CaIrGaSn in Cmc21, at 2 GPa | DFT-r2SCAN | density of electronic states g(E) within roughly 0.2 eV on either side of the Fermi level: 0.448 states/eV per atom
L12 PdCu3 in Pm-3m, -0.75% uniaxial strain along [110] | r2SCAN+rVV10 (remark: doubtful: the k-mesh, or the interpolation on it, may be too coarse) | density of electronic states g(E) within roughly 0.2 eV on either side of the Fermi level: 0.362 states/eV per atom | average Fermi velocity: 7.274 10⁵ m/s
AlPd3 in Pm-3m | TM | density of electronic states g(E) within roughly 0.2 eV on either side of the Fermi level: 0.807 states/eV per atom | average Fermi velocity: 3.474 10⁵ m/s
In2BiSb in P21/m | DFT-PBEsol (remark: doubtful) | density of electronic states g(E) within roughly 0.2 eV on either side of the Fermi level: 0.307 states/eV per atom
Ta2SnTe6 in C2/m | rVV10 | density of electronic states g(E) within roughly 0.2 eV on either side of the Fermi level: 0.485 states/eV per atom
SrBi2Se6 in P-31m | DFT-r2SCAN | density of electronic states g(E) within roughly 0.2 eV on either side of the Fermi level: 0.476 states/eV per atom
PdNi3B2 in Fmm2 | BEEF-vdW | density of electronic states g(E) within roughly 0.2 eV on either side of the Fermi level: 0.596 states/eV per atom
Sc2MnIr3 in P-3m1 | mBEEF | density of electronic states g(E) within roughly 0.2 eV on either side of the Fermi level: 0.356 states/eV per atom | spin polarisation near the Fermi level: 39.18 % | largest atomic spin magnetic moment: 4.049 Bohr magnetons
La4Pd5In in P4/mmm | r2SCAN+SOC | density of electronic states g(E) within roughly 0.2 eV on either side of the Fermi level: 0.693 states/eV per atom
NiAs-type IrSn, -0.75% biaxial strain in the (11-20) plane | AM05 | density of electronic states g(E) within roughly 0.2 eV on either side of the Fermi level: 0.406 states/eV per atom | average Fermi velocity: 7.571 10⁵ m/s
FeB-type MnB in Pnma | PBEsol+SOC | density of electronic states g(E) within roughly 0.2 eV on either side of the Fermi level: 0.552 states/eV per atom | largest atomic spin magnetic moment: 1.920 Bohr magnetons | maximum absolute site-resolved orbital moment m_orb: 0.016 Bohr magnetons
Y3PdNiCuSi3 in P-6, -2.4% biaxial strain in the (0001) plane | DFT-r2SCAN | density of electronic states g(E) within roughly 0.2 eV on either side of the Fermi level: 0.339 states/eV per atom | energy difference ΔE with respect to the unstrained lattice: 10.15 meV per atom | average in-plane stress (tensile positive): -4.028 GPa
Ni2PdIn4 in R-3m | DFT-HSE06 | density of electronic states g(E) within roughly 0.2 eV on either side of the Fermi level: 0.384 states/eV per atom
Hf4MnCu in P4/mmm | optB86b-vdW | density of electronic states g(E) within roughly 0.2 eV on either side of the Fermi level: 1.303 states/eV per atom | spin polarisation near the Fermi level: -8.42 % | largest atomic spin magnetic moment: 0.139 Bohr magnetons
MgZnPt6 in Fm-3m, -2.4% biaxial strain in the (111) plane, other dimensions held | DFT-HSE06 | density of electronic states g(E) within roughly 0.2 eV on either side of the Fermi level: 0.652 states/eV per atom | energy difference ΔE with respect to the unstrained lattice: 29.95 meV per atom | average in-plane stress (tensile positive): -14.68 GPa
CuAl8 in I4/mmm | mTASK | density of electronic states g(E) within roughly 0.2 eV on either side of the Fermi level: 0.280 states/eV per atom
Co2IrAl4 in R-3m, on the lattice of Co2NiAl4 | LAK | density of electronic states g(E) within roughly 0.2 eV on either side of the Fermi level: 0.561 states/eV per atom
Fe3Ni7 in C2/m, +4.5% biaxial strain in the (001) plane | DFT-PBEsol (remark: doubtful: the average over energy may be far from the value at the Fermi level itself, and can even change the other way) | density of electronic states g(E) within roughly 0.2 eV on either side of the Fermi level: 0.879 states/eV per atom
CoCuAl in F-43m | PBEsol+SOC | density of electronic states g(E) within roughly 0.2 eV on either side of the Fermi level: 0.868 states/eV per atom
UNi4Zn in F-43m, +2.4% biaxial strain in the (001) plane, other dimensions held | DFT-HSE06 | density of electronic states g(E) within roughly 0.2 eV on either side of the Fermi level: 0.651 states/eV per atom
rock-salt ScSe in Fm-3m, -4.5% biaxial strain in the (111) plane, other dimensions held | DFT-HSE06 | density of electronic states g(E) within roughly 0.2 eV on either side of the Fermi level: 0.405 states/eV per atom | average Fermi velocity: 9.318 10⁵ m/s | energy difference ΔE with respect to the unstrained lattice: 57.65 meV per atom | average in-plane stress (tensile positive): -11.17 GPa
Sb2Ga2Se3Te3 in P2/m, +1.8% shear strain between [010] and [100] | r2SCAN+D3(BJ) | density of electronic states g(E) within roughly 0.2 eV on either side of the Fermi level: 0.331 states/eV per atom | energy difference ΔE with respect to the unstrained lattice: 0.808 meV per atom | shearing stress (τ): 0.517 GPa
MnFeCo3Ni3 in P4mm, +3.6% biaxial strain in the (001) plane | DFT-PBEsol | density of electronic states g(E) within roughly 0.2 eV on either side of the Fermi level: 1.157 states/eV per atom | spin polarisation near the Fermi level: -7.93 % | largest atomic spin magnetic moment: 2.734 Bohr magnetons | energy difference ΔE with respect to the unstrained lattice: 18.53 meV per atom | average in-plane stress (tensile positive): 7.308 GPa
famatinite (Cu3SbS4), +1.6% uniaxial strain along [110] | DFT (LDA) | density of electronic states g(E) within roughly 0.2 eV on either side of the Fermi level: 0.214 states/eV per atom
HfZr3Mo2Ge4 in Amm2 | OFR2 | density of electronic states g(E) within roughly 0.2 eV on either side of the Fermi level: 0.322 states/eV per atom
BaAu2Ge in P63/mmc, on the lattice of BaNi2Ge | HISS | density of electronic states g(E) within roughly 0.2 eV on either side of the Fermi level: 0.323 states/eV per atom
B2 TiPd in Pm-3m, at 2.5 GPa | DFT-r2SCAN | density of electronic states g(E) within roughly 0.2 eV on either side of the Fermi level: 1.451 states/eV per atom | average Fermi velocity: 3.718 10⁵ m/s
HfFeAs in P-62m | WC (remark: not the ground state) | density of electronic states g(E) within roughly 0.2 eV on either side of the Fermi level: 0.562 states/eV per atom | spin polarisation near the Fermi level: -23.35 % | largest atomic spin magnetic moment: 1.100 Bohr magnetons
ScP in P-6m2, -3% uniaxial strain along [11-20] | WC | density of electronic states g(E) within roughly 0.2 eV on either side of the Fermi level: 0.129 states/eV per atom
Cs2CrBr6 in Fm-3m | MS-B86bl | density of electronic states g(E) within roughly 0.2 eV on either side of the Fermi level: 1.659 states/eV per atom | spin polarisation near the Fermi level: 53.19 % | largest atomic spin magnetic moment: 2.815 Bohr magnetons
Ta6SiC2 in P-6 | DFT (LDA) | density of electronic states g(E) within roughly 0.2 eV on either side of the Fermi level: 0.672 states/eV per atom
Y3Ir in Cmcm, at 6 GPa | DFT-r2SCAN | density of electronic states g(E) within roughly 0.2 eV on either side of the Fermi level: 0.907 states/eV per atom